Simulation summary

At the r²SCAN level, AgLiF3 (Cmmm) shows a reaction energy for F2 evolution of 3.31 eV per molecule and a first-step weight loss due to F2 release of 7.4 %.
At the r²SCAN level, Ag2F3 (R-3c) shows a reaction energy for F2 evolution of 3.31 eV per molecule and a first-step weight loss due to F2 release of 2.3 %.
At the r²SCAN+U level, chromium trifluoride (R-3c) shows a reaction energy for F2 evolution of 8.12 eV per molecule and a first-step weight loss due to F2 release of 52.3 %.